Calculated properties

formula, system, theory, remark, result
OH-terminated amorphous Ta2O5 (4.7 OH nm⁻²), "reaction [C2H5O]* + MoO2Cl2 → Cl* + [C2H5O]MoO2Cl at a full inhibitor layer of ethanol (bound by EtOH + OH* → C2H5O* + H2O; 4.7 per nm²), 1.27 nm² cell, gas at 10 Pa", transition-state theory on rev-vdW-DF2//r2SCAN+rVV10, "not checked against measurements; from a constrained structure, not a true saddle; one patch of a glass that a learned potential made; the adsorbed product is only the whole precursor, with a bridging ligand; the products lie above the transition state; the slab has a lower form; with estimated vibrations", "log10(r_net / s⁻¹) per site at 250 °C, competing reactions neglected 1.7; log10(r_net / s⁻¹) per site at 400 °C, competing reactions neglected 0.9; log10(r_net / s⁻¹) per site at 550 °C, competing reactions neglected 0.5"
clean Mo(110) surface, "reaction MoO2Cl2 → MoOCl2* + O* at a full inhibitor layer of 1-hexyne (bound by BuCCH → C6H9* + ½ H2; 5.9 per nm²), less one molecule per cell,, 1.54 nm² cell", optB88-vdW//r2SCAN+rVV10, not checked against measurements; other bonds change too, "final-state energy with products adsorbed, relative to reactants at infinite separation -3.21 eV"